DFT results

## HCl-adsorbed hydroxylated hexagonal La2O3(0001) (1.7 HCl nm⁻², rearranged OH termination), surface unit cell of 1.20 nm²
r²SCAN+rVV10 results
remark: a rebuilt layer, which a real surface needn't reach
number of back bonds broken in the simulation cell: 6

## a rearranged form of amorphous InGaZnO4 with OH, after replacing 1.7 OH per nm² by F, 1.16 nm² cell
r²SCAN+rVV10 results
remark: one patch of a glass that a learned potential made
number of back bonds broken in the simulation cell: 0.0

## hydroxylated α-quartz SiO2(0001) (9.7 geminal silanols per nm²) with 3.5 OH per nm² exchanged for F, surface unit cell of 1.44 nm²
r²SCAN+rVV10 results
number of back bonds broken in the simulation cell: 0.0

## MoS2 monolayer after replacement of 2.9 S/nm² with 2 O per S, surface unit cell of 1.40 nm²
r²SCAN+rVV10 results
remark: a rebuilt layer, which a real surface needn't reach; this coverage is unstable against its neighbours, or a lower structure was missed
number of back bonds broken in the simulation cell: 6

## initially bare Ag(111), after adsorbing 10.4 Cl per nm², 0.86 nm² cell
r²SCAN+rVV10 results
remark: a rebuilt layer, which a real surface needn't reach
number of back bonds broken in the simulation cell: 35

## a rearranged form of fluorinated wurtzite ZnO(10-10), with F, after replacing 1.5 O per nm² by 2 F each, 1.34 nm² cell
r²SCAN+rVV10 results
remark: a rebuilt layer, which a real surface needn't reach
number of back bonds broken in the simulation cell: 6

## bare Ru(0001) following fluorine adsorption, 1.3 × 10¹⁴ cm⁻² F added, surface unit cell of 0.76 nm²
r²SCAN+rVV10 results
number of back bonds broken in the simulation cell: 0.0

## hydroxylated bixbyite In2O3(111) (3.4 bridging OH nm⁻²) after exchange of 2.3 OH nm⁻² for Cl, surface unit cell of 1.78 nm²
r²SCAN+rVV10 results
number of back bonds broken in the simulation cell: 0.0

## reorganized amorphous Al2O3 surface with OH termination after HF adsorption to a coverage of 0.9 nm⁻², surface unit cell of 1.11 nm²
r²SCAN+rVV10 results
remark: a rebuilt layer, which a real surface needn't reach; one patch of a glass that a learned potential made
number of back bonds broken in the simulation cell: 1

## initially bare TiN(100), after replacing 8.4 N per nm² by O, 0.71 nm² cell
r²SCAN+rVV10 results
number of back bonds broken in the simulation cell: 0.0

## RuAl (110) surface, bare before adsorption, with 4.0 × 10¹⁴ I atoms/cm² adsorbed, surface unit cell of 1.00 nm²
r²SCAN+rVV10 results
remark: r2SCAN+rVV10's magnetism here may be an artefact
number of back bonds broken in the simulation cell: 0.0

## rutile-type TiO2(110) slab with 7.8 HF per nm² adsorbed on its originally bare surface, surface unit cell of 1.15 nm²
r²SCAN+rVV10 results
remark: a rebuilt layer, which a real surface needn't reach; sensitive to the slab's thickness
number of back bonds broken in the simulation cell: 6

## a-HfO2 surface prepared with 6.7 OH per nm² and then dosed to an uptake of 3.3 HCl per nm², surface unit cell of 1.20 nm²
r²SCAN+rVV10 results
remark: a rebuilt layer, which a real surface needn't reach; one patch of a glass that a learned potential made
number of back bonds broken in the simulation cell: 2

## bare Al(110) following oxygen adsorption, 4.4 × 10¹⁴ cm⁻² O added, surface unit cell of 0.90 nm²
r²SCAN+rVV10 results
remark: a rebuilt layer, which a real surface needn't reach
number of back bonds broken in the simulation cell: 13

## originally bare GaN(10-10) in which 1.0 N per nm² were replaced by 3 Cl apiece, surface unit cell of 0.99 nm²
r²SCAN+rVV10 results
number of back bonds broken in the simulation cell: 0.0

## bare Cu(110) following bromine adsorption, 11.2 × 10¹⁴ cm⁻² Br added, surface unit cell of 0.72 nm²
r²SCAN+rVV10 results
remark: a rebuilt layer, which a real surface needn't reach
number of back bonds broken in the simulation cell: 13

## initially bare InP(110), after adsorbing 4.1 Cl per nm², 1.47 nm² cell
r²SCAN+rVV10 results
remark: a rebuilt layer, which a real surface needn't reach
number of back bonds broken in the simulation cell: 5

## (2×1)-reconstructed Si(100) carrying one H on every dimer atom and 0.8 adsorbed HF/nm², surface unit cell of 1.18 nm²
r²SCAN+rVV10 results
remark: a rebuilt layer, which a real surface needn't reach
number of back bonds broken in the simulation cell: 1

## initially bare Ir(111), after adsorbing 3.9 Br per nm², 0.76 nm² cell
r²SCAN+rVV10 results
number of back bonds broken in the simulation cell: 0.0

## fluorinated MgO(111) (13.1 bridging F/nm²) after O → 2 F exchange at 1.1 sites per nm², surface unit cell of 0.92 nm²
r²SCAN+rVV10 results
remark: a rebuilt layer, which a real surface needn't reach
number of back bonds broken in the simulation cell: 2

## rearranged, initially bare β-Ga2O3(010) with 2.9 O/nm² each replaced by 2 F, surface unit cell of 1.37 nm²
r²SCAN+rVV10 results
remark: a rebuilt layer, which a real surface needn't reach
number of back bonds broken in the simulation cell: 18

## initially bare Si0.5Ge0.5(100), with buckled dimers (p(2×2)), after adsorbing 13.1 Br per nm², surface unit cell of 1.23 nm²
r²SCAN+rVV10 results
remark: a rebuilt layer, which a real surface needn't reach; one random arrangement of the alloy
number of back bonds broken in the simulation cell: 11

## a rearranged form of amorphous Si3N4 with F and NH, after replacing 1.7 N per nm² by 3 F each, 1.16 nm² cell
r²SCAN+rVV10 results
remark: a rebuilt layer, which a real surface needn't reach; one patch of a glass that a learned potential made
number of back bonds broken in the simulation cell: 2

## bare Ni(100) following sulfur adsorption, 8.3 × 10¹⁴ cm⁻² S added, surface unit cell of 0.96 nm²
r²SCAN+rVV10 results
number of back bonds broken in the simulation cell: 0.0

## bare W(110) following fluorine adsorption, 14.2 × 10¹⁴ cm⁻² F added, surface unit cell of 0.85 nm²
r²SCAN+rVV10 results
number of back bonds broken in the simulation cell: 0.0

## 4H-SiC(0001), with one H on each top Si atom, after replacing 9.2 H per nm² by F, surface unit cell of 0.98 nm²
r²SCAN+rVV10 results
remark: a rebuilt layer, which a real surface needn't reach; on the hexagonally stacked one of this polytype's two terraces
number of back bonds broken in the simulation cell: 12

## Mo(110), with half a layer of O in threefold hollows (2×1), after adsorbing 14.3 Cl per nm², 1.12 nm² cell
r²SCAN+rVV10 results
remark: a rebuilt layer, which a real surface needn't reach
number of back bonds broken in the simulation cell: 32

## m-ZrO2(-111) with 4.5 bridging OH nm⁻², after F substitution of 4.5 OH nm⁻², surface unit cell of 1.33 nm²
r²SCAN+rVV10 results
number of back bonds broken in the simulation cell: 0.0